Formula	Space group	System	Theory	Result
monoclinic CuCdAuSiTe4	Pc	-	derived from AMSET without the carriers' screening of phonons (r²SCAN's bands fitted to HSE06's, with spin-orbit coupling), and from the phonons' Boltzmann equation (r²SCAN+rVV10)	maximum n-type thermoelectric figure of merit at room temperature using the computed κL 0.35
triclinic BaCuO2(O2)	P-1	-	Boltzmann equation in r²SCAN+U	proportion of κ_lat carried by intermode tunnelling at room temperature calculated with r2SCAN+U 8 %; mode-averaged phonon linewidth normalized by frequency at room temperature in r2SCAN with a Hubbard U correction 3.9 %
RbTe2O6	R-3m	-	HSE06	calculated E_gap 1.7 eV
trigonal LaAgHf2N4(01-12)	P-3m1	-	r2SCAN	valence band maximum below the vacuum level 3.4 eV
hexagonal Zr2NbC3(10-12)	P6_3/mmc	-	PBEsol	work function φ 3.8 eV
cubic PdGeS	P2_13	temperature: 600, bands: hse06, carriers: holes, doping: 19	strained cells' stresses (r²SCAN+rVV10)	longitudinal modulus CL as entered in AMSET 213 GPa
orthorhombic BaAg9	Cmmm	-	r²SCAN, from the optical spectrum	intraband plasma frequency 5.26 eV
tetragonal BeSnSb2	P-4m2	-	r²SCAN+rVV10	modulus of elasticity in shear 32 GPa; Young's modulus 81 GPa
trigonal MgSb3Te2	P-3m1	-	r²SCAN+rVV10	intermediate principal plasma energy normalized to the largest 0.91; solar absorptivity of a planar surface 31 %; negative of the ratio of the real to the imaginary part of the permittivity at 350 nm 1.89; R(350 nm) 77 %; polarization-dependent reflectance difference (350 nm) 5 points
half-Heusler HfRhSb	-	-	r2SCAN	calculated E_gap 1.2 eV
AuInSiTe4	P222	-	r2SCAN	E_form -0.2 eV per atom
trigonal Y6C2O2N	P-3m1	-	r2SCAN	modulus of elasticity in shear 56 GPa; Young's modulus 144 GPa
orthorhombic Na2Cd3SnO6	Fddd	temperature: 300	HSE06	lattice part of the thermal conductivity parallel to c at room temperature (Boltzmann transport theory, HSE06 hybrid DFT) 1.45 W m-1 K-1
monoclinic BiZn4Sb7O16	Pm	-	Meep, on r²SCAN+rVV10 with the gap of HSE06	wire-grid polarisation extinction ratio for 193 nm light 33.4 dB
CsTaBr6	R-3	-	r²SCAN+rVV10	atomic volume 33 A^3/atom
rhombohedral LiNbO2	R3m	temperature: 300	Boltzmann equation in PET-MAD, on a structure that the potential relaxed and DFT didn't	relative coherence contribution to the lattice thermal conductivity at room temperature (BTE, machine-learned potential) 1.09 %; MLIP-BTE ratio of four-phonon to total scattering for heat-conducting modes at room temperature 19.1 %; mean free path above which phonons carry half of the heat at room temperature (Boltzmann transport, machine-learned potential) 21.7 nm; κL along a at room temperature (MLIP, BTE) 20.29 W m-1 K-1; MLIP-BTE κl ∥ b at room temperature 20.29 W m-1 K-1; lattice thermal conductivity κL in the c direction at room temperature from the phonon BTE with a machine learning interatomic potential 5.20 W m-1 K-1